Simulation summary

ordered Ga0.25Al1.75O3 (R-3, rhombohedral), Li_i by r²SCAN, against HSE06's band edges => donor depth below E_c 1.11 eV, ionization energy of the deepest defect level, measured from the nearer band edge 1.11 eV
La10Sn3Bi3 (P-62m, hexagonal) by r²SCAN+rVV10 => largest atom-resolved magnetic moment 0.42 μ_B, saturation magnetization 0.13 T, unsigned degree of spin polarisation at E_F 7 %, min(E_non-FM) − E_FM 28 meV per magnetic atom
LaAu2Si2 (I4/mmm, tetragonal) by DFT (r2SCAN) => K_0 117 GPa
Ca2RuGe2 (C2/m, monoclinic) by r²SCANh => net spin moment 0.00 μ_B/atom
ZrIn3 (I4/mmm), (114) surface, slab: large by DFT (r2SCAN) => DFT-r2SCAN adsorption energy of atomic fluorine -1.927 eV
Ag2ZnSnTe2Se2 (C2, monoclinic) by hybrid DFT (HSE06) => theoretical energy gap 0.55 eV
hcp Os by DFT (r2SCAN) => K_0 431 GPa; vs lab value: bulk modulus = 405.2 GPa (300 K)
Ti4GaC2 (Cmcm, orthorhombic) by DFT (r2SCAN) => density 5.21 g/cm^3, decomposition energy (negative if stable) 36 meV atom⁻¹, cohesive energy 6.06 eV per atom, D(E_F) 0.50 per eV per atom